compound & case & functional & remark & result \\
\hline
polar orthorhombic (Pca21) Hf0.75Zr0.25O2 with Si on 3.12% of the cation sites & stress-free, one quasi-random Hf23Zr8SiO64 cell, single domain, axis 1 the long one and 3 along the polarization as counted from fluorite & HSE06 & not checked against measurements & elastic constant C11 310 GPa; elastic constant C22 392 GPa; elastic constant C33 395 GPa; elastic constant C23 128 GPa; elastic constant C13 83 GPa; elastic constant C12 116 GPa \\
polar orthorhombic (Pca21) Hf0.75Zr0.25O2 with Ca on 6.25% of the cation sites and compensating vacancies on 3.12% of the O sites & stress-free, one quasi-random Hf23Zr7Ca2O62 cell, single domain, axis 1 the long one and 3 along the polarization as counted from fluorite & HSE06 & not checked against measurements & elastic constant C11 343 GPa; elastic constant C22 382 GPa; elastic constant C33 387 GPa; elastic constant C23 127 GPa; elastic constant C13 106 GPa; elastic constant C12 135 GPa \\
polar o-ZrO$_{2}$ with 6.25% of the cations replaced by Na and 4.69% of the O sites left vacant as compensation & at zero stress, single quasirandom Zr$_{30}$Na$_{2}$O$_{61}$ supercell without domain walls, tensor axes: 1 long axis, 3 along P (P = 0 in fluorite) & r²SCAN+rVV10 & not checked against measurements & elastic constant C11 329 GPa; elastic constant C22 340 GPa; elastic constant C33 351 GPa; elastic constant C23 120 GPa; elastic constant C13 107 GPa; elastic constant C12 132 GPa \\
polar orthorhombic (Pca21) Hf0.5Zr0.5O2 with Al on 6.25% of the cation sites, Ti on 3.12% of the cation sites and compensating vacancies on 1.56% of the O sites & stress-free, one quasi-random Zr15Hf14Al2TiO63 cell, single domain, axis 1 the long one and 3 along the polarization as counted from fluorite & LDA & not checked against measurements & elastic constant C11 356 GPa; elastic constant C22 400 GPa; elastic constant C33 401 GPa; elastic constant C23 142 GPa; elastic constant C13 121 GPa; elastic constant C12 151 GPa \\
wurtzite ZnO co-doped with Na (25% of cation sites) and Al (25% of cation sites) & cell and ions relaxed to zero stress, one Zn$_{24}$Na$_{12}$Al$_{12}$O$_{48}$ SQS cell, single ferroelectric domain & HSE06 & not checked against measurements & elastic constant C11 142 GPa; elastic constant C12 68 GPa; elastic constant C13 64 GPa; elastic constant C33 144 GPa; elastic constant C44 39 GPa \\
wz-Zn$_{0.67}$Mg$_{0.33}$O with a cation-site Be concentration of 4.17% & cell and ions relaxed to zero stress, one Zn$_{30}$Mg$_{16}$Be$_{2}$O$_{48}$ SQS cell, single ferroelectric domain & HSE06 & not checked against measurements & elastic constant C11 213 GPa; elastic constant C12 114 GPa; elastic constant C13 101 GPa; elastic constant C33 202 GPa; elastic constant C44 49 GPa \\
wz-ZnO with a cation-site Cd concentration of 8.33% & (0001) layer biaxially strained by +3%, one quasi-random Zn$_{44}$Cd$_{4}$O$_{48}$ structure, one polar domain & r²SCAN+rVV10 & not checked against measurements & elastic constant C11 195 GPa; elastic constant C12 118 GPa; elastic constant C13 106 GPa; elastic constant C33 148 GPa; elastic constant C44 41 GPa \\